Q: What does PBE give for the (111) facet of vacancy-ordered double perovskite cesium tellurium chloride [Fm-3m] (18.7 Å film)?
A: The mean distance to the nearest neighbour is 2.830 Å, the distance between the film's outermost nuclei is 15.53 Å and the shortest distance between two atoms is 2.555 Å.

Q: What does PBEsol give for the (110) surface of HfNF [F-43m] (9.1 Å film)?
A: The mean distance to the nearest neighbour is 2.138 Å, the distance between the film's outermost nuclei is 8.167 Å and the shortest distance between two atoms is 2.045 Å.

Task: estimate the PBEsol result for the (100) surface of HfMoSi [Pnma] (6.9 Å film).
Answer: mean distance to the nearest neighbour 2.544 Å, distance between the film's outermost nuclei 5.729 Å and shortest distance between two atoms 2.408 Å

Task: estimate the PBEsol result for the (100) facet of Co2PtAl [I4/mmm] (3.6 Å film).
Answer: mean distance to the nearest neighbour 2.409 Å, distance between the film's outermost nuclei 1.922 Å and shortest distance between two atoms 2.345 Å

Q: What does PBE give for the (110) facet of Li2CuGe [F-43m] (6.4 Å film)?
A: The mean distance to the nearest neighbour is 2.480 Å, the distance between the film's outermost nuclei is 5.009 Å and the shortest distance between two atoms is 2.403 Å.

Q: What does PBEsol give for the (001) facet of Sc2InN3 [Immm] (4.8 Å film)?
A: The mean distance to the nearest neighbour is 2.230 Å, the distance between the film's outermost nuclei is 3.241 Å and the shortest distance between two atoms is 2.187 Å.

Task: estimate the PBE result for the (11-20) facet of GaAl4P5 [R3m] (5.8 Å film).
Answer: mean distance to the nearest neighbour 2.354 Å, distance between the film's outermost nuclei 4.311 Å and shortest distance between two atoms 2.332 Å

Q: What does PBEsol give for the (010) facet of Sc2In2AlN5 [Imm2] (9.1 Å film)?
A: The mean distance to the nearest neighbour is 2.172 Å, the distance between the film's outermost nuclei is 6.946 Å and the shortest distance between two atoms is 2.059 Å.

Task: estimate the PBEsol result for the (10-10) facet of wurtzite indium phosphide [P6_3mc] (3.6 Å film).
Answer: mean distance to the nearest neighbour 2.483 Å, distance between the film's outermost nuclei 1.837 Å and shortest distance between two atoms 2.483 Å

Task: estimate the PBE result for the (100) facet of In5P4As [Imm2] (8.5 Å film).
Answer: mean distance to the nearest neighbour 2.565 Å, distance between the film's outermost nuclei 7.157 Å and shortest distance between two atoms 2.545 Å

Task: estimate the rVV10 result for a sheet of BN [P-6m2] (1 layer).
Answer: mean distance to the nearest neighbour 1.455 Å, height between the outermost atoms 0.000 Å and lattice constant a 2.521 Å

Q: What does PBEsol give for the (100) facet of niobium arsenide [I4_1md] (3.4 Å film)?
A: The mean distance to the nearest neighbour is 2.502 Å, the distance between the film's outermost nuclei is 4.928 Å and the shortest distance between two atoms is 2.463 Å.